Calculated properties

Hf3Co2In3 intermetallic (space group P-62m, No. 189) by DFT (r2SCAN) → real part of the dielectric function at 633 nm 5.5, absorptive part ε2 of the complex permittivity for 633 nm light 29
Zr4PdSi (space group P4/mcc) by DFT (r2SCAN) (remark: metallic, and in good metals electrons carry most of the heat) → B/G ratio 2.46, longitudinal sound velocity 5.35 km/s, transverse elastic wave velocity vt 2.75 km/s, average elastic wave velocity vm 3.08 km/s, TD 338 K, κ_min 0.82 W/m-K
calcium tin bromide CaSn5Br12 (space group C2/m, No. 12) by r²SCAN+rVV10 → Sn 5s PDOS per atom integrated over occupied states 2.0, Sn 5s-band center vs. VBM (occupied states) -4.92 eV, Sn 5p PDOS per atom integrated over occupied states 1.4, Br 4p PDOS per atom integrated over occupied states 5.4, Br 4p-band center vs. VBM (occupied states) -2.35 eV
copper tantalum telluride CuTa2Te4 (space group Pm, No. 6) by DFT (r2SCAN) → Te 5p PDOS per atom integrated over occupied states 4.3, tellurium 5p band centre (filled states only, Fermi level at zero) -3.34 eV
Co13Ni3 intermetallic (space group Amm2, No. 38) by DFT (r2SCAN) → calculated energy band gap 0.00 eV
Cl2 I4 Tc1 Tl2 (space group C2/m, No. 12) by r²SCAN+rVV10 shifted to the HSE06 gap → static index of refraction (electronic only) 2.53, high-frequency dielectric constant 6.42, refractive index n (λ = 589 nm) 3.18, long-wavelength Δn 0.179, birefringence at a wavelength of 589 nm 0.673, photon energy hν at the 1 per micron onset of direct absorption 2.03 eV
B1 Pa1 Si1 (space group P-6m2, No. 187) by DFT (r2SCAN) → worst-axis ρ0λ 16.0 ×10⁻¹⁶ Ω m²
monoclinic Li3V2(PO4)3 by hybrid DFT (HSE06) → calculated smallest direct gap 3.13 eV
Ti2MnIr intermetallic (space group P4/mmm, No. 123) by DFT (r2SCAN) → real part of the dielectric function at 633 nm 21, absorptive part ε2 of the complex permittivity for 633 nm light 44
Ta2MoO6 (space group P-31m) by r²SCAN+U → elastic stiffness constant C11 367 GPa, elastic stiffness constant C12 169 GPa, elastic stiffness constant C13 134 GPa, elastic stiffness constant C33 209 GPa, elastic stiffness constant C44 109 GPa, elastic stiffness constant C15 -20.4 GPa
magnesium aluminum boride MgAlB4 (space group Immm, No. 71) by DFT (r2SCAN) → real part of the dielectric function at 633 nm -2.7, absorptive part ε2 of the complex permittivity for 633 nm light 3.8
C15H11NO (space group P-1, No. 2) by r²SCAN+rVV10 → splitting of the top two valence bands 0.01 eV
lanthanum silicide La2Si3 (space group Cmcm, No. 63) by DFT (r2SCAN) → G 45.6 GPa, modulus of elasticity 115 GPa, Poisson ratio (ν) 0.26, calculated density 5.17 g/cm^3, bulk modulus of elasticity 78.8 GPa, universal elastic anisotropy (AU) 0.49
SrIrSiN (space group P4/nmm) by DFT (r2SCAN) → Sr 4d PDOS at EF (states/eV/Sr atom) 0.050, Ir 5d PDOS at EF (states/eV/Ir atom) 0.16, Si 3p PDOS at EF (states/eV/Si atom) 0.043, N 2p PDOS at EF (states/eV/N atom) 0.046
I1 S4 Ta1 (space group C2/c, No. 15) by r²SCAN+rVV10 → cell volume per atom 25.7 Å3/atom
Sc6IrAs2 (space group P-62m) by DFT (r2SCAN) → free-carrier plasma energy without interband screening 2.02 eV, minimum unscreened plasma energy over polarizations 1.39 eV, lowest plasmon frequency 15.09 eV, −ε1/ε2 at 633 nm 0.10, solar absorptance αs (opaque) 51 %, T_lum (film thickness 10 nm) 42 %